First-principles data

DFT (r2SCAN) gives WSiC$_2$(11$\bar{2}$0) (P3m1, trigonal) (7.7 Å thick film) (remark: doubtful: it includes the strain energy of another functional's geometry) a surface energy σ of 2.15 J/m².

DFT (PBE) gives Ga$_3$AsSb$_2$(11$\bar{2}$0) (P3m1, trigonal) (6.4 Å thick film) a surface energy σ of 0.48 J/m².